Simulation summary

Within DFT (LDA), ordered Li3As0.5Sb0.5 (P-6m2, #187) is found to have an electron effective mass of 0.27 electron masses. Within DFT-PBEsol, CaSnSi2O7 (C2) is found to have an electron effective mass of 0.45 electron masses. ZnSc2GeN4 (I-4) was studied in mBJ, where its electron effective mass equals 1.36 electron masses. Within DFT-PBEsol, Ca3Li2Zn2P4 (P-3m1, #164) is found to have an electron effective mass of 0.17 electron masses.